{"formula": "RuCl4* on Si-precovered Ru(0001), 11.8 Si nm⁻²", "case": "surface cell area 1.02 nm²", "xc": "rev-vdW-DF2", "remark": "it may split as it lands; the layer has a lower arrangement that the search missed", "shortest bond from adsorbate Ru to surface Si [Å]": 2.20, "shortest bond from adsorbate Cl to surface Si [Å]": 2.20, "longest Ru-Cl bond length within the adsorbate [Å]": 2.44}